Within r²SCAN+U, ZnCoO3 (space group P-1) is found to have a 3d-projected electron count per Zn site in the occupied bands of 9.9, a Zn 3d-band center vs. VBM (occupied states) of -4.73 eV, a 3d-projected electron count per Co site in the occupied bands of 6.9, a Co 3d-band center vs. VBM (occupied states) of -3.49 eV, a 2p-projected electron count per O site in the occupied bands of 5.0 and an O 2p-band center vs. VBM (occupied states) of -3.27 eV.
Within r2SCAN, tetragonal LaCo2Ga2B (space group P4/mmm) is found to have a 5d-projected electron count per La site in the occupied bands of 2.3, a centre of gravity of the occupied La 5d states with respect to the Fermi energy of -2.79 eV, a 4f-projected electron count per La site in the occupied bands of 0.2, a centre of gravity of the occupied La 4f states with respect to the Fermi energy of -1.81 eV, a 3d-projected electron count per Co site in the occupied bands of 7.8 and a centre of gravity of the occupied Co 3d states with respect to the Fermi energy of -2.11 eV.
orthorhombic La2NiAu (space group Pmn21) was studied in r2SCAN, where its 5d-projected electron count per La site in the occupied bands equals 2.3, its centre of gravity of the occupied La 5d states with respect to the Fermi energy equals -1.96 eV, its 4f-projected electron count per La site in the occupied bands equals 0.2, its centre of gravity of the occupied La 4f states with respect to the Fermi energy equals -1.78 eV, its 3d-projected electron count per Ni site in the occupied bands equals 8.9 and its centre of gravity of the occupied Ni 3d states with respect to the Fermi energy equals -1.63 eV.
Within r2SCAN, cubic Ba2MgSbO6 (space group Fm-3m) is found to have a 2p-projected electron count per O site in the occupied bands of 5.2 and a centre of gravity of the occupied O 2p states with respect to the Fermi energy of -1.69 eV.
tetragonal SrCaAg2 (space group P4/mmm) was studied in r2SCAN, where its 4d-projected electron count per Ag site in the occupied bands equals 9.9 and its centre of gravity of the occupied Ag 4d states with respect to the Fermi energy equals -5.02 eV.
Within r2SCAN, orthorhombic La6Co2Cu (space group Immm) is found to have a 3d-projected electron count per Cu site in the occupied bands of 9.7 and a centre of gravity of the occupied Cu 3d states with respect to the Fermi energy of -2.86 eV.
Within r²SCAN+rVV10, HgSbAs (space group P3m1) is found to have a 5d-projected electron count per Hg site in the occupied bands of 9.9, a centre of gravity of the occupied Hg 5d states with respect to the Fermi energy of -7.21 eV, a 5s-projected electron count per Sb site in the occupied bands of 1.8, a centre of gravity of the occupied Sb 5s states with respect to the Fermi energy of -9.39 eV, a 5p-projected electron count per Sb site in the occupied bands of 3.2 and a centre of gravity of the occupied Sb 5p states with respect to the Fermi energy of -3.80 eV.
Within r²SCAN+rVV10, RbSbS6 (space group P21/c) is found to have a 4p-projected electron count per Rb site in the occupied bands of 6.0, a Rb 4p-band center vs. VBM (occupied states) of -10.62 eV, a 5s-projected electron count per Sb site in the occupied bands of 1.8, a Sb 5s-band center vs. VBM (occupied states) of -8.12 eV, a 5p-projected electron count per Sb site in the occupied bands of 2.4 and a 3p-projected electron count per S site in the occupied bands of 4.3.
Within r²SCAN+rVV10, Tl2PuSnSe4 (space group P2/m) is found to have a 6s-projected electron count per Tl site in the occupied bands of 1.9, a centre of gravity of the occupied Tl 6s states with respect to the Fermi energy of -4.85 eV, a 6p-projected electron count per Tl site in the occupied bands of 1.0, a 6d-projected electron count per Pu site in the occupied bands of 2.2, a 5f-projected electron count per Pu site in the occupied bands of 5.2 and a centre of gravity of the occupied Pu 5f states with respect to the Fermi energy of -1.57 eV.
Li2NiNpO6 (space group P1) was studied in r²SCAN+U, where its 2p-projected electron count per O site in the occupied bands equals 4.7 and its O 2p-band center vs. VBM (occupied states) equals -2.62 eV.
Within r2SCAN, tetragonal SrY2Ag3 (space group P4/mmm) is found to have a 4d-projected electron count per Y site in the occupied bands of 2.2, a centre of gravity of the occupied Y 4d states with respect to the Fermi energy of -1.84 eV, a 4d-projected electron count per Ag site in the occupied bands of 9.8 and a centre of gravity of the occupied Ag 4d states with respect to the Fermi energy of -5.13 eV.
monoclinic Sr3Fe2WO9 (space group C2/m) was studied in r²SCAN+U, where its 3d-projected electron count per Fe site in the occupied bands equals 5.7, its Fe 3d-band center vs. VBM (occupied states) equals -5.55 eV, its 5d-projected electron count per W site in the occupied bands equals 3.0, its W 5d-band center vs. VBM (occupied states) equals -5.11 eV, its 2p-projected electron count per O site in the occupied bands equals 5.1 and its O 2p-band center vs. VBM (occupied states) equals -2.77 eV.
Within r2SCAN, rhombohedral CaHg2TeO6 (space group R-3) is found to have a 5d-projected electron count per Hg site in the occupied bands of 9.9, a Hg 5d-band center vs. VBM (occupied states) of -4.99 eV, a 5s-projected electron count per Te site in the occupied bands of 0.7, a Te 5s-band center vs. VBM (occupied states) of -9.41 eV, a 5p-projected electron count per Te site in the occupied bands of 1.2 and a Te 5p-band center vs. VBM (occupied states) of -5.28 eV.
trigonal Rb2CuRhBr6 (space group P-3m1) was studied in r²SCAN+rVV10, where its 4p-projected electron count per Br site in the occupied bands equals 5.5 and its Br 4p-band center vs. VBM (occupied states) equals -3.36 eV.
Within r2SCAN, hexagonal YAg2Zn3 (space group P6/mmm) is found to have a 4d-projected electron count per Y site in the occupied bands of 2.5, a centre of gravity of the occupied Y 4d states with respect to the Fermi energy of -2.02 eV, a 4d-projected electron count per Ag site in the occupied bands of 9.8, a centre of gravity of the occupied Ag 4d states with respect to the Fermi energy of -5.46 eV, a 3d-projected electron count per Zn site in the occupied bands of 10 and a centre of gravity of the occupied Zn 3d states with respect to the Fermi energy of -7.50 eV.
CaGaAl (space group C2/m) was studied in r2SCAN, where its 4s-projected electron count per Ga site in the occupied bands equals 1.2, its centre of gravity of the occupied Ga 4s states with respect to the Fermi energy equals -6.83 eV, its 4p-projected electron count per Ga site in the occupied bands equals 2.7, its centre of gravity of the occupied Ga 4p states with respect to the Fermi energy equals -2.80 eV, its 3p-projected electron count per Al site in the occupied bands equals 2.4 and its centre of gravity of the occupied Al 3p states with respect to the Fermi energy equals -3.00 eV.
Within r2SCAN, orthorhombic titanium monoboride (space group Cmcm) is found to have a 3d-projected electron count per Ti site in the occupied bands of 2.8, a centre of gravity of the occupied Ti 3d states with respect to the Fermi energy of -1.79 eV, a 2p-projected electron count per B site in the occupied bands of 2.7 and a centre of gravity of the occupied B 2p states with respect to the Fermi energy of -3.38 eV.
Fe2RhPt4Cu (space group P4mm) was studied in r2SCAN, where its 3d-projected electron count per Fe site in the occupied bands equals 6.5, its centre of gravity of the occupied Fe 3d states with respect to the Fermi energy equals -3.35 eV, its 4d-projected electron count per Rh site in the occupied bands equals 8.2, its centre of gravity of the occupied Rh 4d states with respect to the Fermi energy equals -2.79 eV, its 5d-projected electron count per Pt site in the occupied bands equals 9.0 and its centre of gravity of the occupied Pt 5d states with respect to the Fermi energy equals -3.61 eV.
Y2MnIr2 (space group Immm) was studied in r2SCAN, where its 4d-projected electron count per Y site in the occupied bands equals 2.1, its centre of gravity of the occupied Y 4d states with respect to the Fermi energy equals -2.69 eV, its 3d-projected electron count per Mn site in the occupied bands equals 5.5, its centre of gravity of the occupied Mn 3d states with respect to the Fermi energy equals -3.18 eV, its 5d-projected electron count per Ir site in the occupied bands equals 8.1 and its centre of gravity of the occupied Ir 5d states with respect to the Fermi energy equals -2.78 eV.
Within r²SCAN+rVV10, rhombohedral HgTl2Te (space group R-3m) is found to have a 5d-projected electron count per Hg site in the occupied bands of 9.9, a Hg 5d-band center vs. VBM (occupied states) of -7.20 eV, a 6s-projected electron count per Tl site in the occupied bands of 1.9, a Tl 6s-band center vs. VBM (occupied states) of -5.57 eV, a 6p-projected electron count per Tl site in the occupied bands of 1.4 and a 5s-projected electron count per Te site in the occupied bands of 1.7.
tetragonal NiPd4AlAs (space group P4/mmm) was studied in r2SCAN, where its 3d-projected electron count per Ni site in the occupied bands equals 8.9, its centre of gravity of the occupied Ni 3d states with respect to the Fermi energy equals -1.27 eV, its 4d-projected electron count per Pd site in the occupied bands equals 9.2, its centre of gravity of the occupied Pd 4d states with respect to the Fermi energy equals -3.54 eV, its 3p-projected electron count per Al site in the occupied bands equals 2.1 and its centre of gravity of the occupied Al 3p states with respect to the Fermi energy equals -4.14 eV.
Sr4GeN4 (space group C2/c) was studied in r2SCAN, where its 4s-projected electron count per Ge site in the occupied bands equals 1.0, its Ge 4s-band center vs. VBM (occupied states) equals -9.25 eV, its 4p-projected electron count per Ge site in the occupied bands equals 1.2, its Ge 4p-band center vs. VBM (occupied states) equals -2.93 eV, its 2p-projected electron count per N site in the occupied bands equals 4.6 and its N 2p-band center vs. VBM (occupied states) equals -1.34 eV.
monoclinic La4Bi2PTe (space group P2/m) was studied in r²SCAN+rVV10, where its 5d-projected electron count per La site in the occupied bands equals 2.0, its 4f-projected electron count per La site in the occupied bands equals 0.2, its centre of gravity of the occupied La 4f states with respect to the Fermi energy equals -1.86 eV, its 6s-projected electron count per Bi site in the occupied bands equals 1.6, its centre of gravity of the occupied Bi 6s states with respect to the Fermi energy equals -10.62 eV and its 6p-projected electron count per Bi site in the occupied bands equals 3.7.
Mo3Co3C (space group Fd-3m) was studied in r2SCAN, where its 4d-projected electron count per Mo site in the occupied bands equals 5.2, its centre of gravity of the occupied Mo 4d states with respect to the Fermi energy equals -2.96 eV, its 3d-projected electron count per Co site in the occupied bands equals 7.7, its centre of gravity of the occupied Co 3d states with respect to the Fermi energy equals -2.85 eV, its 2p-projected electron count per C site in the occupied bands equals 3.2 and its centre of gravity of the occupied C 2p states with respect to the Fermi energy equals -5.01 eV.
monoclinic CsVOCl4 (space group C2) was studied in r²SCAN+rVV10, where its 3p-projected electron count per Cl site in the occupied bands equals 5.4 and its Cl 3p-band center vs. VBM (occupied states) equals -1.69 eV.
Within r2SCAN, cubic HfTiMnCo (space group F-43m) is found to have a 3d-projected electron count per Co site in the occupied bands of 7.8 and a centre of gravity of the occupied Co 3d states with respect to the Fermi energy of -2.31 eV.
tetragonal Cs2PbSnI6 (space group P4/mmm) was studied in r²SCAN+rVV10, where its 5p-projected electron count per Cs site in the occupied bands equals 6.0, its Cs 5p-band center vs. VBM (occupied states) equals -9.28 eV, its 6s-projected electron count per Pb site in the occupied bands equals 1.9, its Pb 6s-band center vs. VBM (occupied states) equals -8.17 eV, its 6p-projected electron count per Pb site in the occupied bands equals 1.7 and its 5s-projected electron count per Sn site in the occupied bands equals 1.9.
Within r2SCAN, orthorhombic Mg2PN3 (space group Cmc21) is found to have a 3p-projected electron count per P site in the occupied bands of 1.3, a P 3p-band center vs. VBM (occupied states) of -6.03 eV, a 2p-projected electron count per N site in the occupied bands of 4.7 and a N 2p-band center vs. VBM (occupied states) of -3.10 eV.
Within r2SCAN, Mg3Ag4Al (space group I4/mmm) is found to have a 4d-projected electron count per Ag site in the occupied bands of 9.8, a centre of gravity of the occupied Ag 4d states with respect to the Fermi energy of -5.62 eV, a 3p-projected electron count per Al site in the occupied bands of 3.2 and a centre of gravity of the occupied Al 3p states with respect to the Fermi energy of -3.21 eV.
Within r2SCAN, monoclinic TlHgO(PO4) (space group C2/c) is found to have a 3p-projected electron count per P site in the occupied bands of 1.1, a P 3p-band center vs. VBM (occupied states) of -5.00 eV, a 2p-projected electron count per O site in the occupied bands of 5.0 and an O 2p-band center vs. VBM (occupied states) of -2.83 eV.
triclinic C18H8B2N4S4 (space group P-1) was studied in r²SCAN+rVV10, where its 2p-projected electron count per N site in the occupied bands equals 3.4, its N 2p-band center vs. VBM (occupied states) equals -3.92 eV, its 3p-projected electron count per S site in the occupied bands equals 4.0 and its S 3p-band center vs. VBM (occupied states) equals -2.97 eV.
Within r2SCAN, rhombohedral Ti4SnSe8 (space group R-3m) is found to have a 3d-projected electron count per Ti site in the occupied bands of 2.7, a centre of gravity of the occupied Ti 3d states with respect to the Fermi energy of -2.95 eV, a 5s-projected electron count per Sn site in the occupied bands of 1.8, a centre of gravity of the occupied Sn 5s states with respect to the Fermi energy of -6.53 eV, a 5p-projected electron count per Sn site in the occupied bands of 1.6 and a 4p-projected electron count per Se site in the occupied bands of 4.6.